Q: What does r2SCAN give for CmSiS₃ (No. 14)?
A: The Bader partial charge averaged over Cm sites is 1.93 e, the mean Bader charge on silicon atoms is 2.02 e and the mean Bader charge on sulfur atoms is -1.32 e.

Q: What does r2SCAN give for bismuth copper vanadium oxide (Bi₂CuVO₇) (No. 2)?
A: The conduction-band effective mass is 2.10 m0.

Task: estimate the r2SCAN result for strontium lanthanum nickel silicide (SrLaNi₄Si₂) (No. 187).
Answer: magnitude of C_Q(La) 91.7 MHz, max. NQR freq. (La) 19.6 MHz, silicon electric field gradient (V_zz) 4.45 ×10²¹ V/m² and η of the EFG at Si 0.00

Q: What does r2SCAN give for calcium hafnium tantalum phosphide (Ca₂HfTaP₄) (No. 10)?
A: The unscreened Drude plasma frequency ħω_p is 3.69 eV, the lowest unscreened intraband plasma energy over electric-field directions is 2.61 eV, the lowest bulk plasmon energy is 17.73 eV, the total solar absorptance of an opaque surface is 59 %, the T_vis of a 10 nm film is 44 % and the spectral width of the indefinite-permittivity range is 0.01 eV.